DFT results

## bare alpha-Al$_2$O$_3$(0001), reaction AlCl3(N2H4)* + 3 H* (on O) → Al vacancy holding 3 H + AlCl3(N2H4)(g) at a top Al atom (originally bonded to 3 O), cell area 1.37 nm²
ωB97M-V//r2SCAN+rVV10 results
remark: not checked against measurements; a state may be metastable
desorption energy of the volatile etch product: 2.87 eV

## surface-fluorinated monoclinic ZrO$_2$($\bar{1}$11) (F coverage: 18.0 atoms/nm²), reaction Zr(Me2amd)2* + 2 F* → Zr vacancy + ZrF2(Me2amd)2(g) (Me2amd = N,N'-dimethylacetamidinate) at a top Zr atom (originally bonded to 6 F; already out on the surface, 6.4 Å from its lattice site), rebuilt surface structure, A$_{cell}$ = 1.33 nm²
RPBE//r2SCAN+rVV10 results
remark: not checked against measurements; includes a rearrangement of the surface; the last uptake includes an O atom's return to its site; the surface has many rebuilt forms, and lower ones may exist; the surface is metastable, as it has a lower form
desorption energy of the volatile etch product: 0.73 eV

## ZnF$_2$ surface with (101) orientation, reaction ZnCl* + F* → Zn vacancy + ZnFCl(g) at a top Zn atom (originally bonded to 5 F), cell area 1.32 nm²
RPBE//r2SCAN+rVV10 results
remark: not checked against measurements
desorption energy of the volatile etch product: 1.67 eV

## TiO$_2$ (rutile, P4₂/mnm, clean (110) surface), reaction Ti(tfac)4* + 4 H* (on O) → Ti vacancy holding 4 H + Ti(tfac)4(g) (tfac = trifluoroacetylacetonate) at a top Ti atom (originally bonded to 5 O), cell area 1.15 nm²
rev-vdW-DF2//r2SCAN+rVV10 results
remark: not checked against measurements; crowded by its periodic images; sensitive to the slab's thickness
desorption energy of the volatile etch product: 2.28 eV

## ScF$_3$(100) surface at its five-coordinated site, reaction Sc(tfac)* + 2 F* → Sc vacancy + ScF2(tfac)(g) (tfac = trifluoroacetylacetonate) at a top Sc atom (originally bonded to 5 F), cell area 1.62 nm²
HSE06-D3(BJ)//r2SCAN+rVV10 results
remark: not checked against measurements; includes a rearrangement of the surface; the vacancy's form may be peculiar to r2SCAN+rVV10
desorption energy of the volatile etch product: 5.98 eV

## HfF4(-111), reaction HfH4* → Hf vacancy + HfH4(g) at a top Hf atom (originally bonded to 6 F), 1.78 nm² cell
HSE06-D3(BJ)//r2SCAN+rVV10 results
remark: not checked against measurements
desorption energy of the volatile etch product: 4.04 eV

## BaF$_2$ surface with (111) orientation, reaction Ba(py)* + 2 F* → Ba vacancy + BaF2(py)(g) (py = pyridine) at a top Ba atom (originally bonded to 7 F), cell area 1.48 nm²
r2SCAN+rVV10 results
remark: not checked against measurements
desorption energy of the volatile etch product: 5.81 eV

## sixfold-coordinated site on the α-AlF$_3$ (01$\bar{1}$2) surface, reaction Al(dmae)* + 2 F* → Al vacancy + AlF2(dmae)(g) (dmae = 2-dimethylaminoethoxide) at a top Al atom (originally bonded to 6 F), cell area 1.92 nm²
ωB97M-V//r2SCAN+rVV10 results
remark: not checked against measurements
desorption energy of the volatile etch product: 5.62 eV

## amorphous form of HfOF$_2$, reaction HfH3* + F* → Hf vacancy + HfH3F(g) at a top Hf atom (originally bonded to 6 F), cell area 1.39 nm²
HSE06-D3(BJ)//r2SCAN+rVV10 results
remark: not checked against measurements; one site of one small amorphous model
desorption energy of the volatile etch product: 3.86 eV

## LaCl$_3$ surface with (10$\bar{1}$0) orientation, reaction La(N2H4)2* + 3 Cl* → La vacancy + LaCl3(N2H4)2(g) at a top La atom (originally bonded to 8 Cl), cell area 1.96 nm²
r2SCAN+rVV10 results
remark: not checked against measurements; a state may be metastable
desorption energy of the volatile etch product: 4.42 eV

## alpha-PdCl$_2$(110), reaction Pd(C2H5)2* → Pd vacancy + Pd(C2H5)2(g) at a top Pd atom (originally bonded to 4 Cl), cell area 1.55 nm²
RPBE//r2SCAN+rVV10 results
remark: not checked against measurements; a state may be metastable
desorption energy of the volatile etch product: 0.37 eV

## Co(0001) with an adatom, reaction Co(hfac)* → Co(hfac)(g) at the added Co atom (originally bonded to 3 Co), cell area 1.31 nm²
RPBE//r2SCAN+rVV10 results
remark: not checked against measurements; a state may be metastable
desorption energy of the volatile etch product: 0.79 eV